Crystal, Symmetry, System, Theory, Remark, Result
"Si(111), with one H on each top Si atom", -, "etch step H(g) → H (on the site's own Si), with the surface's Si-Si (the named bond) parted, which frees SiH2(OH)2 (the first reaction of H• near the Si-Si back bond of (*Si)SiH(OH)2), 1.15 nm² cell", HSE06-D3(BJ)//r²SCAN+rVV10, not checked against measurements; its electronic state is in doubt, energy of the product relative to the separated reactants -1.20 eV
O vacancy with added N near the interface of amorphous HfO2 on monolayer WSe2, -, "2.0 Å deep in a-HfO2, measured from interface 1", HISS, one site in one model; includes a wider rearrangement of the stack; the same calculation in HSE06 missed its lab check, ε(+1/-1) − E_VBM (monolayer WSe2) 0.22 eV
dissociation of SiHOCH(CH2N(CH3)2)(CH3)* into SiOCH(CH2N(CH3)2)(CH3)* and H* on Cu(111), -, -, r²SCAN+rVV10//rev-vdW-DF2, "the same calculation in rev-vdW-DF2 missed its lab check; a lower path, on which other bonds change too, may exist", transition-state energy relative to the adsorbed reactant 0.47 eV
the reaction AlCpCl* → AlCl* + (Cp)* on Al-terminated Al3Ti(110), -, -, r²SCAN+rVV10//rev-vdW-DF2, this method puts whole depositions too far uphill, reaction energy for separately adsorbed reactants and products 0.45 eV
RhAl, Pm-3m, "O migration by the interstitial mechanism, under 1 bar each of H2O and H2, as if the solution stayed dilute and no compound formed", PBEsol + harmonic transition-state theory on rescaled r²SCAN geometries and vibrations, not checked against measurements, common logarithm of the permeability coefficient in atoms per metre per second at 100 °C -19.4; common logarithm of the permeability coefficient in atoms per metre per second at 400 °C -1.6; common logarithm of the permeability coefficient in atoms per metre per second at 800 °C 6.9
dissociative ionization of gas-phase ZrI4 by electron impact to give ZrI3⁺ + I + 2e⁻, -, -, r²SCAN-D4//ωB97X-D3(BJ), "not checked against measurements; includes a large, rough spin-orbit shift", thermochemical threshold at 0 K 10.75 eV
"fluorinated monoclinic HfO2(-111), with 18.3 F per nm²", -, "reaction Hf* + TMEDA(g) → Hf(TMEDA)* (TMEDA = tetramethylethylenediamine) at a top Hf atom (originally bonded to already come out onto the surface, 6.3 Å from its site, and has 6 F), in a rebuilt form of the surface, 1.31 nm² cell", HSE06-D3(BJ)//r²SCAN+rVV10, "not checked against measurements; the surface has many rebuilt forms, and lower ones may exist; the surface is metastable, as it has a lower form", reaction energy of ligand uptake -2.73 eV
tetragonal-phase (P4mm) BaTiO3(001) with RuO2-terminated SrRuO3(001) top and bottom contacts shorted together, -, "BaO-terminated film of 21 cation planes, cubic perovskite SrRuO3 electrodes coherently strained to the film, sharp interfaces, monodomain", PBEsol on r²SCAN+rVV10 geometries, "the same calculation in r2SCAN+rVV10 missed its lab check; sensitive to spin; a band edge is near the Fermi level in r2SCAN+rVV10, so carriers may spill into the film; includes any change in the interface's bonding", electron barrier with polarization pointing away from the electrode minus that with it pointing toward the electrode 0.76 eV